Simulation summary

According to PBEsol, the GaZnTi(11-20) surface in P-6m2, hexagonal (thickness t = 12.5 Å) has a surface energy σ of 1.63 J m-2. At the SevenNet-l3i5 (machine-learned potential) level, the (110) surface of PtSi in I4/mcm (11.6 Å film) shows a surface energy σ of 0.91 J m-2. At the HSE06 level, the AlZr2C(11-20) surface in R-3m, rhombohedral (thickness t = 4.9 Å) (remark: doubtful: it includes the strain energy of another functional's geometry) shows a surface energy σ of 2.32 J m-2. At the PBEsol level, the Mo6W3NbTa2(001) surface in Immm, orthorhombic (thickness t = 20.1 Å) shows a surface energy σ of 3.24 J m-2. According to PBEsol, the (100) surface of NbAuAl in I4mm (8.9 Å film) has a surface energy σ of 2.01 J m-2. According to r2SCAN, the RhNb(100) surface in Pmma, orthorhombic (thickness t = 20.4 Å) has a surface energy σ of 2.24 J m-2. At the PBEsol level, the NiCo2Rh(11-20) surface in P3m1, trigonal (thickness t = 6.4 Å) shows a surface energy σ of 2.74 J m-2. According to r2SCAN, the IrLaMgGe2(100) surface in I-4m2, tetragonal (thickness t = 10.4 Å) has a surface energy σ of 1.33 J m-2.